DFT results

* trigonal Mg1 O2 Zn1 (P3m1, No. 156): DFT (PBE) atomic volume 12.3 Å^3/atom
* Al2PSb (P3m1): DFT (PBEsol) (remark: without LO-TO splitting) ω_max(Γ) 412 cm⁻¹
* tetragonal Ba2 O6 Ru1 Sn1 (P4/mmm, No. 123): MACE-MPA-0 (machine-learned potential) atomic volume 14.1 Å^3/atom
* trigonal Ge5 Si1 (P3m1, No. 156): GFN1-xTB (tight binding) lowest zone-center optical phonon frequency (negative if imaginary) 48.45 cm⁻¹
* rhombohedral S2 Si1 Ta2 (R-3m, No. 166), -1.5% biaxial (0001) strain at constant perpendicular cell length: PBE+D3(BJ) electronic DOS in a window of about ±0.2 eV centered on the Fermi energy 0.402 states/eV per atom, strain-induced change in total energy 6.078 meV per atom, half-trace of the in-plane stress tensor (compression negative) -3.517 GPa
* tetragonal B1 Co1 Cr2 (I-4, No. 82): DFT (PBE) atomic volume 9.7 Å^3/atom
* ferrite (Fe): DFT (PBE) magnetization M 2.20 Bohr magnetons per atom [experiment: saturation moment per atom 2.22 μB (ground state)]
* monoclinic Cl2 Mn1 (C2/m, No. 12), (001)-plane biaxial strain: -1.2%: DFT-LDA magnetization M 0.00 Bohr magnetons per atom
* tetragonal Al1 La3 O9 Ti2 (P4/mmm, No. 123), (100)-plane biaxial strain: -1%: r2SCAN meta-GGA calculated E_g 0.00 eV
* orthorhombic Hf2 Nb1 O8 Ti1 (Cmm2, No. 35): DFT-LDA (remark: doubtful: it includes the strain energy of another functional's geometry) formation energy -3.49 eV per atom
* orthorhombic Hf1 O8 Zr3 (Pmm2, No. 25), (100)-plane biaxial strain: -2%: DFT (PBEsol) length of lattice vector a 3.637 Å, lattice parameter b 7.012 Å, lattice parameter c 5.061 Å, theoretical density 7.465 g/cm³, average nearest-neighbour interatomic distance 2.071 Å, shortest Zr–neighbor distance in the first coordination shell 2.061 Å
* Ba2ZrTiO6 (Fm-3m), started as Fm-3m: rigid-ion Morse (force field) atomic volume 13.7 Å^3/atom
* monoclinic Co3 Fe1 (C2/m, No. 12), (001)-plane biaxial strain: +2.4%: WC magnetization M 1.83 Bohr magnetons per atom
* Sn2STe (Pm), +1.5% biaxial strain in the (010) plane, other dimensions held: HSE06 hybrid DFT calculated E_g 0.00 eV
* monoclinic Mg1 O4 Zn3 (Cm, No. 8), (100)-plane biaxial strain: -3%: PET-OMAD-S (machine-learned potential) strain-induced change in total energy 14.31 meV per atom, half-trace of the in-plane stress tensor (compression negative) -6.493 GPa
* monoclinic Ge1 Hf2 N4 (Pm, No. 6): DFT (PBE) average Hf-site bond length (4 nearest neighbors) 2.055 Å
* In2NAs (Pmn21), on the lattice of In2NSb: DFT (PBE) electronic DOS in a window of about ±0.2 eV centered on the Fermi energy 0.314 states/eV per atom
* cubic Li2S, (110)-plane biaxial strain: +2.4%: DFT (PBE) theoretical density 1.586 g/cm³, average nearest-neighbour interatomic distance 2.477 Å, shortest Li–neighbor distance in the first coordination shell 2.477 Å, distance from lithium to the furthest atom in its first coordination sphere 2.523 Å, ε_⊥ (normal to the (110) plane) -1.006 % [experiment: unstrained Li2S (Fm-3m): density 1.66 g/cm³ (given as specific gravity)]
* rhombohedral B1 Nb1 Si2 (R3m, No. 160): DFT (PBEsol) electronic DOS in a window of about ±0.2 eV centered on the Fermi energy 0.413 states/eV per atom, mean Fermi velocity ⟨v_F⟩ 5.321 10⁵ m/s
* monoclinic Hg2 Se1 Te1 (C2/m, No. 12): DFT (PBEsol) average Hg-site bond length (6 nearest neighbors) 2.941 Å
* monoclinic Hf1 O4 Zr1 (Pc, No. 7), (100)-plane biaxial strain: +1%: DFT (PBE) distance from zirconium to the furthest atom in its first coordination sphere 2.334 Å, ε_⊥ (normal to the (100) plane) -0.623 %
* hexagonal Ga1 In1 O3 (P63/mmc, No. 194), cell parameters taken from ScInO3: DFT (PBE) (remark: doubtful) static k value 18.6
* trigonal Co4 Fe1 Ni3 (P3m1, No. 156): DFT (PBEsol) formation energy 0.02 eV per atom
* cubic Ba1 Li1 O6 Sc1 Te1 (F-43m, No. 216): LDA+U calculated E_g 1.63 eV
* Cl2 Pb1, atomically thin sheet: DFT-LDA calculated E_g (direct) 3.431 eV
* MoNbWC3 (P3m1): DFT (PBEsol) atomic volume 10.4 Å^3/atom
* monoclinic O6 V2 Zn1 (C2, No. 5), under uniaxial strain of +1.5% in the [001] direction: DFT (PBE) CBM effective mass 3.18 m₀
* Ga5 In1 Se1 Te5, atomically thin sheet, biaxially strained in plane by +2.25%: r2SCAN meta-GGA (remark: doubtful) electron affinity (EA) 4.15 eV
* trigonal Al1 Ga1 Sb2 (P3m1, No. 156): MACE-MPA-0 (machine-learned potential) atomic volume 29.8 Å^3/atom
* As2P5I3 (Cm), at 6 GPa: DFT-LDA (remark: doubtful) electronic DOS in a window of about ±0.2 eV centered on the Fermi energy 0.330 states/eV per atom
* tetragonal Ge1 Hf1 O8 W2 (P4/mmm, No. 123): DFT (PBE) electronic DOS in a window of about ±0.4 eV centered on the Fermi energy 0.462 states/eV per atom
* orthorhombic C4 Si3 Sn1 (Amm2, No. 38), under uniaxial strain of +1.6% in the [100] direction, other dimensions fixed: SevenNet-l3i5 (machine-learned potential) (remark: without LO-TO splitting) ω_max(Γ) 794 cm⁻¹